First-principles data

According to r2SCAN+rVV10, Ir(111) under a methylated silica monolayer that faces it with 2 methyl groups and 2 hydroxyl groups per Si8O12 cell (a proxy for a low-k dielectric) (remark: not checked against measurements; an idealized interface) has an adhesion energy of 0.302 J/m².
At the RPBE level, the bcc W(110) / 7 atomic planes of N-terminated rock-salt TiN(111) / hcp Ru(0001) junction (listed from the bottom up, matched at 10:9:12 surface cells, strained by up to 3.1%, each crystal's close-packed rows turned from the last one's by 0° then 29°) (remark: the same calculation in r2SCAN missed its lab check; an idealized interface) shows an adhesion work at the interface of the bottom W with TiN of 3.51 J/m² and an adhesion energy between the TiN and the upper Ru of 1.87 J/m².
At the RPBE level, the bcc W(110) / 4 atomic planes of rock-salt TiN(001) / bcc W(110) junction (listed from the bottom up, matched at 15:12:15 surface cells, strained by up to 2.2%, each crystal's close-packed rows turned from the last one's by 8° then 8°) (remark: the same calculation in r2SCAN missed its lab check; an idealized interface) shows an adhesion energy between the TiN and the upper W of 1.83 J/m².
According to DFT (PBEsol), the fcc Rh(111)/NaCl-type TaC(001) (4 atomic layers)/fcc Rh(111) stack (written from the bottom layer up, lattice-matched with 5:3:5 surface cells, strains up to 2.9%, close-packed rows misoriented by 14° at the lower interface and 14° at the upper, upper lead in the same crystal orientation as the lower) (remark: the same calculation in r2SCAN missed its lab check; an idealized interface) has an adhesion energy between the TaC and the upper Rh of 3.38 J/m².
At the DFT (r2SCAN) level, the coincidence interface of Ir(111) with Ti-terminated TiN(111) (16:13 heterointerface supercell, azimuthal angle 13.9°, misfit strain of 0.8% and 0.8% accommodated in TiN) (remark: this method missed its lab check; an idealized interface) shows an adhesion energy of 5.85 J/m².
At the DFT (PBEsol) level, the interface formed by joining the bcc tungsten (110) and C49 ZrSi₂ (001) surfaces (written bottom/top, 12:3 surface unit cells matched, mismatch strain up to 2.2%, each crystal twisted by 17° from the previous one (close-packed rows)) (remark: the same calculation in r2SCAN missed its lab check; an idealized interface) shows a work of adhesion between lower tungsten and upper ZrSi₂ of 3.91 J/m².
At the DFT (r2SCAN) level, the Al-terminated θ-CuAl2(110) / 6 atomic planes of rock-salt TiN(001) / Al-terminated θ-CuAl2(110) junction (listed from the bottom up, matched at 5:12:5 surface cells, strained by up to 2.8%, each crystal's close-packed rows turned from the last one's by 16° then 16°) (remark: this method missed its lab check; an idealized interface; a lower structure may exist) shows a Wad between TiN and the overlying CuAl₂ of 1.17 J/m².
At the r2SCAN+rVV10 level, the coincidence interface of RuAl(110) with Ti-terminated TiN(111) (13:21 heterointerface supercell, azimuthal angle 11.3°, misfit strain of 1.7% and -1.2% accommodated in TiN) (remark: the same calculation in r2SCAN missed its lab check; an idealized interface) shows an adhesion energy of 5.22 J/m².
According to RPBE, the CsCl-type RuSi(110) / 4 atomic planes of hcp Ru(0001) / CsCl-type RuSi(110) junction (listed from the bottom up, matched at 8:15:8 surface cells, strained by up to 1.1%, close-packed rows parallel) (remark: the same calculation in r2SCAN missed its lab check; an idealized interface) has an adhesion work at the Ru/top RuSi interface of 3.37 J/m².
According to RPBE, the Ta-terminated rock-salt TaN(111) / hcp Ru(0001) junction (listed from the bottom up, matched at 3:4 surface cells, strained by up to 0.2%, each crystal's close-packed rows turned from the last one's by 30°) (remark: the same calculation in r2SCAN missed its lab check; an idealized interface) has a Ru-on-TaN work of adhesion of 5.04 J/m².
At the DFT (PBEsol) level, the bcc Mo(110) / Lu-terminated CrB-type LuSi(010) junction (written bottom/top, 9:4 surface unit cells matched, mismatch strain up to 1.5%, each crystal twisted by 19° from the previous one (close-packed rows)) (remark: the same calculation in r2SCAN missed its lab check; an idealized interface) shows a work of adhesion between lower molybdenum and upper LuSi of 2.77 J/m².
According to DFT (PBEsol), the coincidence interface of B20 CoSi(001) with Ta-terminated WC-type TaN(0001) (8:21 heterointerface supercell, azimuthal angle 0°, misfit strain of -0.5% and -1.5% accommodated in TaN) (remark: the same calculation in r2SCAN missed its lab check; an idealized interface; the interface was relaxed in a higher electronic state; its electronic or magnetic state is unsure) has an adhesion energy of 4.50 J/m².